DFT results

Compound	Symmetry	System	Functional	Remark	Result
RuCoAl2	Pmm2	-	HISS	-	density of states within about 0.4 eV of the Fermi level 0.263 states/eV per atom
Ti4Nb4Zn	I4/mmm, tetragonal	(100) face, 9.4 Å slab	DFT-HSE06	-	work function 3.56 eV
Sc4Ga2CN	P-3m1	neutral N vacancy, 32-atom cell, from the pure elements	DFT-PBEsol	-	formation energy 4.63 eV
TiNb3Co8	P3m1	neutral Co vacancy (site 2 of 4), 36-atom cell	DFT-r2SCAN	doubtful	density of states within about 0.4 eV of the Fermi level 1.180 states/eV per atom; spin polarisation near the Fermi level -21.67 %; net spin moment of the cell 34.4 μB; largest spin moment on one atom 1.778 μB
TaNb5Ru6	Immm, orthorhombic	-	DFT-PBEsol	-	lowest optical phonon at the zone centre (negative if imaginary) 53.52 cm⁻¹
Nb2Co3Ge	P63/mmc, hexagonal	(10-10) face, 12.6 Å slab	DFT (LDA)	-	work function 4.56 eV
SnGeO3	P21/c, monoclinic	Sb_Ge center, substituted fraction x = 1/8	DFT-HSE06	doubtful: the run may have ended in a false, metastable or unconverged electronic or spin state	calculated widest gap near the Fermi level 1.601 eV; calculated gap between filled and empty levels 0.000 eV; net spin moment of the cell 0.000 μB; largest spin moment on one atom 0.000 μB
Ba2InGaO5	Cm, monoclinic	-	DFT-HSE06	-	mean electron effective mass 0.34 electron masses
Ba2Zn2O2SeTe	P3m1	-	SevenNet-l3i5 (machine-learned potential)	without LO-TO splitting	highest zone-center phonon frequency 512 cm⁻¹
Ca3Mg2Ga4	C2/m	-	vdW-DF-cx	-	density of states within about 0.4 eV of the Fermi level 0.471 states/eV per atom
PdRuF6	R-3, rhombohedral	-	DFT-PBEsol	-	density of states within about 0.4 eV of the Fermi level 0.663 states/eV per atom; largest spin moment on one atom 1.048 μB
Ca2Pt2In	C2/c, monoclinic	(010) face, 11.3 Å slab	DFT-HSE06	doubtful: it includes the strain energy of another functional's geometry	surface energy 0.93 J/m²
2H-BaNiO3	P63/mmc	W substituting for Ni, 1 in 6	PBEsol+SOC	-	net spin moment of the cell 1.999 μB; largest spin moment on one atom 0.627 μB; largest orbital moment on one atom, in size 0.043 μB
Mg4IrCu	P4/mmm, tetragonal	(110) face, 9.1 Å slab	r²SCAN-L	-	work function 4.03 eV
TaCo4Ga3	I4/mmm, tetragonal	-	DFT-PBEsol	without LO-TO splitting	highest zone-center phonon frequency 261 cm⁻¹
AgMnInTe3	P1, triclinic	-	DFT-r2SCAN	-	largest spin moment on one atom 4.461 μB
SnSi3C2Ge2	P3m1, trigonal	v_Si[0] center (site 6 of 6), 48 atoms per supercell	DFT-r2SCAN	-	density of states within about 0.4 eV of the Fermi level 0.124 states/eV per atom
Sc5SeS5	P-1, triclinic	-	rVV10	-	density of states within about 0.4 eV of the Fermi level 0.403 states/eV per atom
LiLa2FeO6	R-3	Hf substituting for La, 1 in 8	DFT-PBEsol	not the ground state	substitution energy 0.31 eV
BiGaO3	P21/c	Mg substituting for Ga, 1 in 8	DFT-PBEsol	-	net spin moment of the cell 1 μB; largest spin moment on one atom 0.184 μB
CaCr2Se4	P2/m	S substituting for Se (4-fold site), 1 in 16	DFT-r2SCAN	-	lattice constant a 6.370 Å; lattice constant b 3.772 Å; lattice constant c 6.929 Å; mean distance from the doped site to its 4 nearest neighbours 2.532 Å; change in volume per atom -0.727 %
Ta2TiC3	P-3m1	neutral Ti-on-Ta antisite (site 1 of 2), 48-atom cell	DFT-r2SCAN	-	density of states within about 0.4 eV of the Fermi level 0.295 states/eV per atom
Sr5Ga2Sn	Fmmm, orthorhombic	v_Sr[0] center (8-fold site), 32-atom cell, μi = μi(pure element)	DFT (LDA)	doubtful: it includes the strain energy of another functional's geometry	formation energy 1.75 eV
Zr2B	R3m, rhombohedral	-	PET-OMAD-S (machine-learned potential)	-	volume 16.5 Å³ per atom